transition-state theory on r2SCAN+rVV10 with PBEsol's prefactor predicts that a single Hf adatom at an A step (with a square microfacet) of Ru(0001) (remark: this method missed its lab check on barriers; the slab's magnetism may be an artefact) has an intralayer hop rate per path on the terrace, 25 °C of 3.8e+06 s⁻¹, an intralayer hop rate per path on the terrace, 100 °C of 5.2e+07 s⁻¹, an intralayer hop rate per path on the terrace, 250 °C of 1e+09 s⁻¹ and an intralayer hop rate per path on the terrace, 400 °C of 5.4e+09 s⁻¹.

transition-state theory on RPBE with r2SCAN+rVV10's prefactor predicts that an adsorbed Mg monomer at a type-B step (triangular microfacet) on Cu(111) (remark: the same calculation in r2SCAN+rVV10 missed its lab check on barriers; only a scale, as the barrier is under 3 kT) has an intralayer hop rate per path on the terrace, 25 °C of 9e+11 s⁻¹, an intralayer hop rate per path on the terrace, 100 °C of 1e+12 s⁻¹, an intralayer hop rate per path on the terrace, 250 °C of 1.3e+12 s⁻¹ and an intralayer hop rate per path on the terrace, 400 °C of 1.4e+12 s⁻¹.

transition-state theory on RPBE with PBEsol's prefactor gives a lone Zr adatom at a square-microfaceted A step on Pt(111) (remark: the same calculation in r2SCAN+rVV10 missed its lab check on barriers; the adatom is metastable, as it's lower once it enters or rearranges the surface; only a scale, as the barrier is under 3 kT) an intralayer hop rate per path on the terrace, 250 °C of 1.5e+11 s⁻¹ and an intralayer hop rate per path on the terrace, 400 °C of 2.9e+11 s⁻¹.

transition-state theory on r2SCAN+rVV10 with PBEsol's prefactor predicts that a single In adatom at a close-packed step of Ta(110) (remark: this method missed its lab check on barriers; the program warned about an electronic state; the slab's magnetism may be an artefact) has an intralayer hop rate per path on the terrace, 25 °C of 8.5e+09 s⁻¹ and an intralayer hop rate per path on the terrace, 100 °C of 2.4e+10 s⁻¹.

transition-state theory on r2SCAN+rVV10 with RPBE's prefactor predicts that a single silver adatom at a close-packed step of Ni(100) (remark: this method missed its lab check on barriers) has an intralayer hop rate per path on the terrace, 25 °C of 230000 s⁻¹, an intralayer hop rate per path on the terrace, 100 °C of 5.6e+06 s⁻¹, an intralayer hop rate per path on the terrace, 250 °C of 2.2e+08 s⁻¹ and an intralayer hop rate per path on the terrace, 400 °C of 1.6e+09 s⁻¹.

transition-state theory on PBEsol predicts that a single Bi adatom at a B step (with a triangular microfacet) of Pd(111) (remark: the same calculation in r2SCAN+rVV10 missed its lab check on barriers; the program warned about an electronic state; only a scale, as the barrier is under 3 kT) has an intralayer hop rate per path on the terrace, 250 °C of 1.2e+11 s⁻¹ and an intralayer hop rate per path on the terrace, 400 °C of 2.1e+11 s⁻¹.